Simulation summary

Co on Hf's site in monoclinic HfO2 (P21/c) (net spin 3 μB at charge +2 and 2 μB at charge +1, in a metastable form at charge +2) was studied in DFT (r2SCAN) (remark: the same atoms are lower as another defect; the spin is unsure; one charge would lose its carrier to a band), where its ΔQ (+2/+1) equals 2.25 amu^½ Å and its largest atomic displacement between the +2 and +1 charge states equals 0.13 Å.
A substitutional Zn atom in silicon-I (net spin 2 μB at charge 0 and 1 μB at charge -1) was studied in DD-r²SCAN (remark: the spin is unsure), where its ΔQ (0/-1) equals 1.43 amu^½ Å and its largest atomic displacement between the 0 and -1 charge states equals 0.10 Å.
Zr on Si's site in alpha-quartz SiO2 (P3221) (net spin 0 μB at charge 0 and 1 μB at charge -1) was studied in HISS (remark: the same atoms are lower as another defect), where its ΔQ (0/-1) equals 4.69 amu^½ Å and its largest atomic displacement between the 0 and -1 charge states equals 0.53 Å.
Within DD-r²SCAN, Si-site Os in beta-silicon nitride (net spin 1 μB at charge -3 and 2 μB at charge -4) (remark: one charge is never the lowest (negative U); the spin is unsure; an unsure charge correction) is found to have a ΔQ (-3/-4) of 2.15 amu^½ Å and a largest atomic displacement between the -3 and -4 charge states of 0.30 Å.
Ti in an interstitial position in 4H-silicon carbide (P63mc, hexagonal) (net spin 1 μB at charge +3 and 2 μB at charge +2) was studied in HISS, where its ΔQ (+3/+2) equals 1.11 amu^½ Å and its largest atomic displacement between the +3 and +2 charge states equals 0.12 Å.
Ga-site Si paired with Ga-site Cd in wurtzite gallium nitride (P63mc, hexagonal) (net spin 1 μB at charge +1 and 0 μB at charge 0) was studied in hybrid DFT (HSE06), where its ΔQ (+1/0) equals 1.43 amu^½ Å and its largest atomic displacement between the +1 and 0 charge states equals 0.08 Å.
Within DD-r²SCAN, interstitial Co in α-Al2O3 (R-3c) (net spin 0 μB at charge +3 and 1 μB at charge +2, in a metastable form at charge +2) (remark: a lower electronic state was found) is found to have a ΔQ (+3/+2) of 1.37 amu^½ Å and a largest atomic displacement between the +3 and +2 charge states of 0.14 Å.